At the HSEsol level, Sc2CoGa (space group Fm-3m) (remark: not the ground state) shows an average DOS within approximately ±0.4 eV of the Fermi level of 0.360 states/eV per atom, a degree of spin polarisation around EF of 1.09 % and a maximum site-projected spin moment of 1.885 μB.

At the SevenNet-l3i5 (machine-learned potential) level, TiCoSi4 (space group R-3m) shows a G_VRH of 34.56 GPa, a VRH Young's modulus of 94.64 GPa, a second-order elastic constant C11 of 144.8 GPa, a second-order elastic constant C12 of 110.7 GPa, a second-order elastic constant C13 of 90.63 GPa and a second-order elastic constant C33 of 222.6 GPa.

According to HISS, the ScTi2PtN (1 0 0) surface (space group I4/mcm) (5.7 Å film) has a calculated electronic band gap of 0.00 eV.

At the r²SCAN level, Co3Rh2PtNi2 (space group Cm) shows an average distance d_avg from Co to the 12 nearest atoms of 2.577 Å and an average distance d_avg from Rh to the 12 nearest atoms of 2.601 Å.

At the HSE06 level, a (10-10) film of Mg3Ir2PdIn3 (about 13 Å thick (on the ordered crystal's own axes), with Al for the outermost In) shows a WF of 4.01 eV.

At the r²SCAN level, BaAg4Sb2 (space group P42/mnm) shows an average volume per atom of 24.3 Å3/atom.

According to PBEsol, a Mg_{Cd}[0] center (site 2 of 2) in Mg3Cd2HgTe6 (space group Cm) (36-atom cell, from the pure elements) has a ΔEf of -0.89 eV.

At the r²SCAN level, V2MoCr (space group Fm-3m) shows an average DOS within approximately ±0.2 eV of the Fermi level of 0.845 states/eV per atom and a mean carrier speed at the Fermi energy of 5.135 10⁵ m/s.